Calculations on PbPdDy (space group P-62m) with r2SCAN meta-GGA yield an energy of formation of -0.82 eV/atom.
With r2SCAN+rVV10, we obtain for InCmSe2 (space group R-3m) a mean electron mass of 0.80 m_e.
With r2SCAN meta-GGA, we obtain for Ca5Rh (space group C2/m) a mean Bader charge (Ca) of 0.79 e and a mean Bader charge (Rh) of -3.52 e.
With r2SCAN meta-GGA, we obtain for InPd2Ba (space group Pmmn) a field gradient Vzz (Ba) of -11.3 ×10²¹ V/m², a field gradient's asymmetry (Ba) of 0.35, a quadrupole coupling size (Ba) of 64.7 MHz, a highest NQR line (Ba) of 33.0 MHz, a field gradient Vzz (Pd) of 9.28 ×10²¹ V/m² and a field gradient's asymmetry (Pd) of 0.18.